formula	system	functional	remark	result
B_Ru in a-Ru46W28N26	averaged over the different sites	PBEsol on r²SCAN geometries	not checked against measurements; a learned potential made the glass; some hops differ from the host atom's; only 1 site gave a value; sites were chosen for an easy hop of the host's atom	defect-pair binding energy with a neighbouring V_Ru (positive: attractive, negative: repulsive) 0.02 eV
zinc telluride ZnTe	tellurium-site germanium, charge state -2, free-carrier scattering neglected	HSE06 (partly with r²SCAN force constants) + T-matrix and Boltzmann transport	the same calculation in r2SCAN missed its lab check on dopants that give free carriers; the defect's scattering is probably a little low; the change in the bonds probably reaches beyond the atoms calculated	lattice contribution to the thermal conductivity at 300 K with 1 × 10¹⁷ defects per cm³ 17.9 W m⁻¹ K⁻¹; lattice thermal conductivity (LTC) with 1 × 10^18 defects/cm^3 at T = 300 K 17.9 W m⁻¹ K⁻¹; lattice thermal conductivity at 300 K for a defect concentration of 1 × 10¹⁹ cm⁻³ 17.5 W m⁻¹ K⁻¹; lattice thermal conductivity κL (300 K, 1e20 defects/cm³) 14.5 W m⁻¹ K⁻¹; lattice thermal conductivity κL (300 K, 1e21 defects/cm³) 7.26 W m⁻¹ K⁻¹